Rb₂NaLiZn₂O₄ (Cm) by PBEsol -> ΔHf -1.41 eV/atom
B5P3Sb2 (R3m) by optB86b-vdW (remark: doubtful: it includes the strain energy of another functional's geometry) -> ΔHf 0.04 eV/atom
NbAuAl (P6̄m2) by HSE06 -> ΔHf -0.29 eV/atom
Ta₃Tl (P4/mmm) by RPA@r2SCAN -> ΔHf 0.18 eV/atom
ZrInAl₂ (I4̄m2) by HSE06 -> ΔHf -0.43 eV/atom
Ga₂AlBSb₄ (I4̄2m) by r2SCAN -> ΔHf -0.04 eV/atom
Mg₅Cu (P6̄2m) by LDA -> ΔHf 0.03 eV/atom
LuInSe2 (Cm) by PET-OMAD-S (machine-learned potential) -> ΔHf -1.12 eV/atom
VTa3Nb2C6 (P3m1) by PBEsol -> ΔHf -0.62 eV/atom
Co₅NiAl₂ (I4/mmm) by r2SCAN -> ΔHf -0.22 eV/atom
Mg₂HgZn₃Te₆ (P3m1) by r2SCAN -> ΔHf -0.65 eV/atom
CsRb₂Bi (Fm3̄m) by PET-OMat-S (machine-learned potential) -> ΔHf -0.32 eV/atom
Nb₄VN₅ (Amm2) by WC (remark: doubtful: it includes the strain energy of another functional's geometry) -> ΔHf -1.31 eV/atom
K₂TeO₄ (I4/mmm) by r2SCAN+D3(BJ) -> ΔHf -1.60 eV/atom
Cu₂Sc₂SeSTe₂ (C2) by HSE06 -> ΔHf -1.10 eV/atom
Nb₂GaC (R3m) by MACE-MPA-0 (machine-learned potential) -> ΔHf -0.54 eV/atom
LuSc₂AlO₆ (R3) by r2SCAN+D3(BJ)-ATM -> ΔHf -3.67 eV/atom
Ta₂VCu (P4₂/mmc) by SevenNet-0 (machine-learned potential) -> ΔHf 0.15 eV/atom
ZrAgAu (I4mm) by BEEF-vdW -> ΔHf -0.28 eV/atom
Pd₂HfGe₂ (I4/mmm) by r2SCAN -> ΔHf -0.46 eV/atom
Ta₂Nb₃Ge (R3̄m) by MACE-MPA-0 (machine-learned potential) -> ΔHf -0.04 eV/atom
Na₃VS₂Se₂ (Fmm2) by HSE06 -> ΔHf -1.08 eV/atom
HfV2SiC4 (P3m1) by r2SCAN+rVV10 -> ΔHf -0.07 eV/atom
ZrAu₄Zn₃ (P4/mmm) by PBEsol -> ΔHf -0.32 eV/atom
Ti₂TaLi (P4/mmm) by optB88-vdW (remark: doubtful: it includes the strain energy of another functional's geometry) -> ΔHf 0.22 eV/atom
Na₂GaAlO₄ (I4̄) by WC -> ΔHf -2.33 eV/atom
Sr4NiPtCu2P4 (Imm2) by SCAN (remark: doubtful: it includes the strain energy of another functional's geometry) -> ΔHf -1.03 eV/atom
AlInGa₂O₆ (Cm) by rVV10 -> ΔHf -2.10 eV/atom
Ba₂SrSb₂ (P3̄m1) by vdW-DF-cx -> ΔHf -1.11 eV/atom
PbHfO₃ (R3c) by LDA (remark: doubtful: it includes the strain energy of another functional's geometry) -> ΔHf -2.92 eV/atom
Ba₂GeI₆ (R3̄m) by optB88-vdW -> ΔHf -1.86 eV/atom
Sc3Ir2Sn3 (P-62m) by HSE06 (remark: doubtful: it includes the strain energy of another functional's geometry) -> ΔHf -0.87 eV/atom